{"compound": "BaSnHf2O6", "space_group": "Pmm2", "method": "SevenNet-l3i5 (machine-learned potential)", "V/N [Å^3/atom]": 14.7}
{"compound": "SrMg2Au2In2", "space_group": "R-3m", "method": "rMS-RPBEl", "formation energy per atom [eV atom⁻¹]": -0.47}
{"compound": "Ni3Cu3Ga2", "space_group": "Pmmm", "method": "DFT (PBEsol)", "GH [GPa]": 76.99, "isotropic Young's modulus in the Voigt–Reuss–Hill (VRH) scheme [GPa]": 202.4, "νH": 0.314, "polycrystalline longitudinal elastic wave velocity vl [km s⁻¹]": 5.557, "shear sound speed (polycrystalline) [km s⁻¹]": 2.892, "θD from elastic constants [K]": 427.9}
{"compound": "In3Ga4AlP8", "space_group": "Pm", "method": "GFN1-xTB (tight binding)", "V/N [Å^3/atom]": 23.5}
{"compound": "Fe3Sn2", "space_group": "R-3m", "system": "+3% uniaxial strain along [0001]", "method": "DFT (PBEsol)", "a-axis length [Å]": 5.223, "c lattice constant [Å]": 20.02, "theoretical density [g/cc]": 8.530, "nearest-neighbor distance averaged over all atoms [Å]": 2.564, "shortest bond length from Sn to its first coordination sphere [Å]": 2.614, "maximum first-shell bond length around tin [Å]": 3.018, "lab value": "unstrained Fe3Sn2 (rhombohedral, R-3m): a = 5.344, c = 19.845 Å"}
{"compound": "C8H16N2O8S2", "space_group": "P-1", "system": "at 4.5 GPa", "method": "r2SCAN meta-GGA", "computed bandgap [eV]": 3.30}
{"compound": "Co3AgAl4", "space_group": "Im-3m", "method": "r2SCAN meta-GGA", "net magnetic moment μ [μB per atom]": 0.32}
{"compound": "Cr3Te4", "space_group": "R-3", "method": "MS1", "V/N [Å^3/atom]": 22.3}
{"compound": "ordered Hf0.5Ti0.5O2", "space_group": "Pm", "system": "on the lattice of HfZrO4", "method": "QSGW", "computed minimum direct energy gap [eV]": 4.854}
{"compound": "Ni2O3 (nickel(III) oxide)", "space_group": "Ia-3", "method": "r2SCAN meta-GGA", "remark": "doubtful: two programs disagree under PBEsol", "net magnetic moment μ [μB per atom]": 0.40}
{"compound": "Cd2Ru3O8", "space_group": "C2/m", "method": "DFT (PBEsol)", "formation energy per atom [eV atom⁻¹]": -1.00}
{"compound": "Se3Te2", "space_group": "Cc", "system": "+1.2% biaxial strain in the (001) plane", "method": "rev-vdW-DF2", "me* [m₀]": 0.38}
{"compound": "Au2PdAg", "space_group": "Fm-3m", "method": "r2SCAN-L", "V/N [Å^3/atom]": 17.3}
{"compound": "SrMgPd2Hg", "space_group": "I-4m2", "system": "on the lattice of SrMgPd2Zn", "method": "r2SCAN meta-GGA", "elastic stiffness c33 [GPa]": 149.2, "elastic stiffness c44 [GPa]": 22.41, "νH": 0.400, "polycrystalline longitudinal elastic wave velocity vl [km s⁻¹]": 3.825, "shear sound speed (polycrystalline) [km s⁻¹]": 1.562, "θD from elastic constants [K]": 191.5}
{"compound": "Rb3K2LiBi2", "space_group": "R-3m", "method": "r2SCAN meta-GGA", "computed minimum direct energy gap [eV]": 0.800}
{"compound": "MnInGe", "space_group": "I4mm", "method": "SCAN+rVV10", "density of states within about 0.2 eV of the Fermi energy [states/eV per atom]": 0.617, "mean Fermi speed [10⁵ m/s]": 6.056, "spin polarization near the Fermi level [%]": -50.13, "largest on-site spin moment [μB]": 3.474}